Computed values

aqueous-phase scission of the gallium–oxygen bond in Ga(OH)2(H2O)-OGa(OH)2(H2O) (a molecular model for Ga2O3) by the HF2⁻ ion, microsolvated by 3 extra waters, 1 mol/L etchant, metal binds the entering ligand first by ωB97M-V/C-PCM//B3LYP-D4 (remark: this method missed its lab check; rough, as its top isn't a saddle; the metal has fewer neighbors than in many solids, so may react far more easily than its film; the metal may hold too few waters; ωB97M-V's barriers on metals are below measured ones; forms with a further bridge, which can be much lower, were left out) => ΔG‡(25 °C, largest rise from reactants or any earlier minimum) 24.5 kJ/mol, log10 of the pseudo-first-order Eyring rate constant per bond in s⁻¹ at 25 °C and 1 mol/L etchant 8.5
the aqueous cleavage of the Si-H bond of Si(OSiH3)(SiH3)2-H (a cluster model of silicon's native oxide) by HF2⁻, 3 further explicit waters, etchant at 1 mol/L, associative path by LC-ωPBE-D3(BJ)/SMD//B3LYP-D4 (remark: this method missed its lab check; rough, as its top isn't a saddle) => ΔG‡(25 °C, largest rise from reactants or any earlier minimum) 86.6 kJ/mol, log10 of the pseudo-first-order Eyring rate constant per bond in s⁻¹ at 25 °C and 1 mol/L etchant -2.4